Task: estimate the r²SCAN+rVV10 result for orthorhombic CrSbSe₃ (chromium antimony triselenide) in Pnma, no. 62 (for T = 300 K).
Answer: lattice thermal conductivity along the a axis 1.4 W/m-K, κph ∥ b 4.6 W/m-K and κL,c 0.96 W/m-K

Task: estimate the r²SCAN+rVV10 result for Ag2ZnSnTe4 in I-4 (at 300 K).
Answer: lattice thermal conductivity (kL) 1.5 W/m-K, isotope-pure lattice thermal conductivity (LTC) 1.5 W/m-K, lattice thermal conductivity at a grain size of 100 nm 0.86 W/m-K, lattice thermal diffusivity αL 1.1 mm²/s, constant-volume volumetric heat capacity ρc_v 1.28 MJ/(m³ K) and heat-capacity-weighted anharmonic phonon linewidth as a percentage of frequency 4.3

Task: estimate the r2SCAN result for BaSr3Ge2 in Pmc21 (at 600 K).
Answer: lattice thermal conductivity (kL) 0.54 W/m-K, isotope-pure lattice thermal conductivity (LTC) 0.54 W/m-K, lattice thermal conductivity at a grain size of 100 nm 0.50 W/m-K, lattice thermal diffusivity αL 0.46 mm²/s, constant-volume volumetric heat capacity ρc_v 1.17 MJ/(m³ K) and heat-capacity-weighted anharmonic phonon linewidth as a percentage of frequency 6.4

Task: estimate the r²SCAN+U result for orthorhombic SrCo₂FeP₃O₁₂ in Imma, no. 74 (for T = 600 K).
Answer: lattice thermal conductivity along the a axis 2.0 W/m-K, κph ∥ b 2.1 W/m-K and κL,c 2.5 W/m-K

Task: estimate the r²SCAN+rVV10 result for tetragonal Bi₂Ca₄Te in I4̄2d, no. 122 (for T = 600 K).
Answer: lattice thermal conductivity (kL) 0.76 W/m-K, isotope-pure lattice thermal conductivity (LTC) 0.77 W/m-K, lattice thermal conductivity at a grain size of 100 nm 0.66 W/m-K, lattice thermal diffusivity αL 0.58 mm²/s, constant-volume volumetric heat capacity ρc_v 1.32 MJ/(m³ K) and heat-capacity-weighted anharmonic phonon linewidth as a percentage of frequency 5.8

Task: estimate the r²SCAN+rVV10 result for BiScSe3 in P21/m (at 600 K).
Answer: lattice thermal conductivity along the a axis 0.83 W/m-K, κph ∥ b 1.4 W/m-K and κL,c 0.72 W/m-K

Task: estimate the r2SCAN result for AlTa₄C₃ MAX phase (for T = 600 K) (remark: metallic, and in good metals electrons carry most of the heat; by r2SCAN, their part is 15 W/(m K) at 300 K; the lattice part leaves out scattering by electrons, so may be too high).
Answer: lattice thermal conductivity (kL) 15 W/m-K, isotope-pure lattice thermal conductivity (LTC) 15 W/m-K, lattice thermal conductivity at a grain size of 100 nm 10 W/m-K, lattice thermal diffusivity αL 5.1 mm²/s, constant-volume volumetric heat capacity ρc_v 3.00 MJ/(m³ K) and heat-capacity-weighted anharmonic phonon linewidth as a percentage of frequency 0.84

Q: What does r²SCAN+rVV10 give for monoclinic Sr₄SeS₃ in C2/m, no. 12 (for T = 300 K)?
A: The lattice thermal conductivity (kL) is 7.5 W/m-K, the isotope-pure lattice thermal conductivity (LTC) is 7.5 W/m-K, the lattice thermal conductivity at a grain size of 100 nm is 4.6 W/m-K, the lattice thermal diffusivity αL is 5.3 mm²/s, the constant-volume volumetric heat capacity ρc_v is 1.41 MJ/(m³ K) and the heat-capacity-weighted anharmonic phonon linewidth as a percentage of frequency is 1.0.

Q: What does r2SCAN give for HoVO4 in I41/a (at 300 K)?
A: The lattice thermal conductivity (kL) is 6.7 W/m-K, the isotope-pure lattice thermal conductivity (LTC) is 6.7 W/m-K, the lattice thermal conductivity at a grain size of 100 nm is 4.5 W/m-K, the lattice thermal diffusivity αL is 2.5 mm²/s, the constant-volume volumetric heat capacity ρc_v is 2.64 MJ/(m³ K) and the heat-capacity-weighted anharmonic phonon linewidth as a percentage of frequency is 1.7.

Task: estimate the r2SCAN result for orthorhombic MgB₄O₇ (magnesium tetraborate) in Cmcm, no. 63 (for T = 600 K).
Answer: lattice thermal conductivity (kL) 15 W/m-K, isotope-pure lattice thermal conductivity (LTC) 15 W/m-K, lattice thermal conductivity at a grain size of 100 nm 11 W/m-K, lattice thermal diffusivity αL 3.4 mm²/s, constant-volume volumetric heat capacity ρc_v 4.36 MJ/(m³ K) and heat-capacity-weighted anharmonic phonon linewidth as a percentage of frequency 1.6

Q: What does r²SCAN+rVV10 give for tetragonal MgKAs in P4/nmm, no. 129 (for T = 300 K)?
A: The lattice thermal conductivity (kL) is 4.9 W/m-K, the isotope-pure lattice thermal conductivity (LTC) is 5.0 W/m-K, the lattice thermal conductivity at a grain size of 100 nm is 3.6 W/m-K, the lattice thermal diffusivity αL is 3.3 mm²/s, the constant-volume volumetric heat capacity ρc_v is 1.48 MJ/(m³ K) and the heat-capacity-weighted anharmonic phonon linewidth as a percentage of frequency is 1.3.

Q: What does r2SCAN give for tetragonal Tm₂Ge₂O₇ (thulium pyrogermanate) in P4₁2₁2, no. 92 (for T = 300 K)?
A: The lattice thermal conductivity (kL) is 4.6 W/m-K, the isotope-pure lattice thermal conductivity (LTC) is 4.7 W/m-K, the lattice thermal conductivity at a grain size of 100 nm is 3.0 W/m-K, the lattice thermal diffusivity αL is 1.9 mm²/s, the constant-volume volumetric heat capacity ρc_v is 2.46 MJ/(m³ K) and the heat-capacity-weighted anharmonic phonon linewidth as a percentage of frequency is 1.9.

Q: What does r2SCAN give for orthorhombic Sc₅Ge₄ in Pnma, no. 62 (for T = 600 K) (remark: metallic, and in good metals electrons carry most of the heat; by PBEsol, their part is 4.6 W/(m K) at 300 K; the lattice part leaves out scattering by electrons, so may be too high)?
A: The lattice thermal conductivity along the a axis is 1.4 W/m-K, the κph ∥ b is 1.5 W/m-K and the κL,c is 1.4 W/m-K.

Q: What does r2SCAN give for cubic Y₃Sb₅O₁₂ in I4̄3m, no. 217 (for T = 300 K)?
A: The lattice thermal conductivity (kL) is 1.7 W/m-K, the isotope-pure lattice thermal conductivity (LTC) is 1.8 W/m-K, the lattice thermal conductivity at a grain size of 100 nm is 1.3 W/m-K, the lattice thermal diffusivity αL is 0.78 mm²/s, the constant-volume volumetric heat capacity ρc_v is 2.13 MJ/(m³ K) and the heat-capacity-weighted anharmonic phonon linewidth as a percentage of frequency is 4.4.

Task: estimate the r2SCAN result for marcasite iron ditelluride (for T = 600 K).
Answer: lattice thermal conductivity (kL) 9.0 W/m-K, isotope-pure lattice thermal conductivity (LTC) 9.3 W/m-K, lattice thermal conductivity at a grain size of 100 nm 6.1 W/m-K, lattice thermal diffusivity αL 4.7 mm²/s, constant-volume volumetric heat capacity ρc_v 1.92 MJ/(m³ K) and heat-capacity-weighted anharmonic phonon linewidth as a percentage of frequency 1.0

Task: estimate the r2SCAN result for orthorhombic LaOSe in Cmce, no. 64 (for T = 300 K).
Answer: lattice thermal conductivity (kL) 2.9 W/m-K, isotope-pure lattice thermal conductivity (LTC) 2.9 W/m-K, lattice thermal conductivity at a grain size of 100 nm 2.3 W/m-K, lattice thermal diffusivity αL 1.6 mm²/s, constant-volume volumetric heat capacity ρc_v 1.79 MJ/(m³ K) and heat-capacity-weighted anharmonic phonon linewidth as a percentage of frequency 3.3

Task: estimate the r²SCAN+rVV10 result for tetragonal CuK₅PoO₂ in P4/mmm, no. 123 (for T = 300 K).
Answer: lattice thermal conductivity (kL) 1.7 W/m-K, isotope-pure lattice thermal conductivity (LTC) 1.7 W/m-K, lattice thermal conductivity at a grain size of 100 nm 1.3 W/m-K, lattice thermal diffusivity αL 1.3 mm²/s, constant-volume volumetric heat capacity ρc_v 1.34 MJ/(m³ K) and heat-capacity-weighted anharmonic phonon linewidth as a percentage of frequency 3.1

Task: estimate the r2SCAN result for monoclinic ZrPbSr₂O₆ in P2₁/c, no. 14 (for T = 300 K).
Answer: lattice thermal conductivity (kL) 3.9 W/m-K, isotope-pure lattice thermal conductivity (LTC) 3.9 W/m-K, lattice thermal conductivity at a grain size of 100 nm 2.7 W/m-K, lattice thermal diffusivity αL 1.6 mm²/s, constant-volume volumetric heat capacity ρc_v 2.43 MJ/(m³ K) and heat-capacity-weighted anharmonic phonon linewidth as a percentage of frequency 3.1

Q: What does r2SCAN give for WC-type molybdenum mononitride in P6̄m2, no. 187 (for T = 300 K) (remark: metallic, and in good metals electrons carry most of the heat; the lattice part leaves out scattering by electrons, so may be too high)?
A: The lattice thermal conductivity (kL) is 15 W/m-K, the isotope-pure lattice thermal conductivity (LTC) is 17 W/m-K, the lattice thermal conductivity at a grain size of 100 nm is 11 W/m-K, the lattice thermal diffusivity αL is 4.7 mm²/s, the constant-volume volumetric heat capacity ρc_v is 3.30 MJ/(m³ K) and the heat-capacity-weighted anharmonic phonon linewidth as a percentage of frequency is 3.0.
Experiment gives MoN (phase not stated) a thermal conductivity of 16 W/(m K) (ceramic, 298 K, pressed and sintered).

Q: What does r2SCAN give for trigonal Sn₂MnY₆S₁₄ in P3, no. 143 (for T = 600 K)?
A: The lattice thermal conductivity (kL) is 0.74 W/m-K, the isotope-pure lattice thermal conductivity (LTC) is 0.74 W/m-K, the lattice thermal conductivity at a grain size of 100 nm is 0.68 W/m-K, the lattice thermal diffusivity αL is 0.40 mm²/s, the constant-volume volumetric heat capacity ρc_v is 1.83 MJ/(m³ K) and the heat-capacity-weighted anharmonic phonon linewidth as a percentage of frequency is 5.4.

Task: estimate the r2SCAN result for rutile tin dioxide in P4₂/mnm, no. 136 (for T = 600 K).
Answer: lattice thermal conductivity along the a axis 17 W/m-K, κph ∥ b 17 W/m-K and κL,c 26 W/m-K

Q: What does r²SCAN+U give for rhombohedral NbFeMg₂O₆ in R3, no. 146 (for T = 600 K)?
A: The lattice thermal conductivity (kL) is 3.9 W/m-K, the isotope-pure lattice thermal conductivity (LTC) is 3.9 W/m-K, the lattice thermal conductivity at a grain size of 100 nm is 3.1 W/m-K, the lattice thermal diffusivity αL is 1.1 mm²/s, the constant-volume volumetric heat capacity ρc_v is 3.61 MJ/(m³ K) and the heat-capacity-weighted anharmonic phonon linewidth as a percentage of frequency is 4.1.

Task: estimate the r²SCAN+rVV10 result for diyttrium carbide electride in R3̄m, no. 166 (for T = 300 K).
Answer: lattice thermal conductivity along the a axis 22 W/m-K, κph ∥ b 22 W/m-K and κL,c 9.9 W/m-K

Task: estimate the r²SCAN+rVV10 result for beta-potassium ditelluride (for T = 300 K).
Answer: lattice thermal conductivity (kL) 0.57 W/m-K, isotope-pure lattice thermal conductivity (LTC) 0.57 W/m-K, lattice thermal conductivity at a grain size of 100 nm 0.48 W/m-K, lattice thermal diffusivity αL 0.57 mm²/s, constant-volume volumetric heat capacity ρc_v 1.00 MJ/(m³ K) and heat-capacity-weighted anharmonic phonon linewidth as a percentage of frequency 7.2

Q: What does r2SCAN give for rhombohedral Li₇SbO₆ in R3, no. 146 (for T = 300 K)?
A: The lattice thermal conductivity along the a axis is 4.4 W/m-K, the κph ∥ b is 4.4 W/m-K and the κL,c is 6.0 W/m-K.

Task: estimate the r2SCAN result for orthorhombic Ti₂PdBa₄O₁₀ in Cmce, no. 64 (for T = 300 K).
Answer: lattice thermal conductivity (kL) 1.9 W/m-K, isotope-pure lattice thermal conductivity (LTC) 1.9 W/m-K, lattice thermal conductivity at a grain size of 100 nm 1.6 W/m-K, lattice thermal diffusivity αL 0.82 mm²/s, constant-volume volumetric heat capacity ρc_v 2.26 MJ/(m³ K) and heat-capacity-weighted anharmonic phonon linewidth as a percentage of frequency 2.9

Task: estimate the r²SCAN+U result for NiRuSbO6 in P-31c (at 300 K).
Answer: lattice thermal conductivity along the a axis 13 W/m-K, κph ∥ b 13 W/m-K and κL,c 7.7 W/m-K

Task: estimate the r2SCAN result for orthorhombic SnAl₂O₄F₂ in Pnma, no. 62 (for T = 300 K).
Answer: lattice thermal conductivity along the a axis 8.1 W/m-K, κph ∥ b 9.2 W/m-K and κL,c 7.9 W/m-K

Q: What does r²SCAN+rVV10 give for WMo3Se8 in P-6m2 (at 300 K)?
A: The lattice thermal conductivity (kL) is 34 W/m-K, the isotope-pure lattice thermal conductivity (LTC) is 38 W/m-K, the lattice thermal conductivity at a grain size of 100 nm is 15 W/m-K, the lattice thermal diffusivity αL is 19 mm²/s, the constant-volume volumetric heat capacity ρc_v is 1.84 MJ/(m³ K) and the heat-capacity-weighted anharmonic phonon linewidth as a percentage of frequency is 0.27.

Q: What does r²SCAN+rVV10 give for tetragonal Sr₅TeSe₄ in I4/m, no. 87 (for T = 300 K)?
A: The lattice thermal conductivity along the a axis is 7.3 W/m-K, the κph ∥ b is 7.3 W/m-K and the κL,c is 8.1 W/m-K.

Q: What does r2SCAN give for apatite-type Os₃Ba₅O₁₅Cl (for T = 300 K)?
A: The lattice thermal conductivity (kL) is 0.88 W/m-K, the isotope-pure lattice thermal conductivity (LTC) is 0.90 W/m-K, the lattice thermal conductivity at a grain size of 100 nm is 0.76 W/m-K, the lattice thermal diffusivity αL is 0.46 mm²/s, the constant-volume volumetric heat capacity ρc_v is 1.93 MJ/(m³ K) and the heat-capacity-weighted anharmonic phonon linewidth as a percentage of frequency is 3.2.

Task: estimate the r2SCAN result for monoclinic TaSr₂Na₃O₆ in C2/m, no. 12 (for T = 300 K).
Answer: lattice thermal conductivity along the a axis 5.7 W/m-K, κph ∥ b 4.7 W/m-K and κL,c 3.9 W/m-K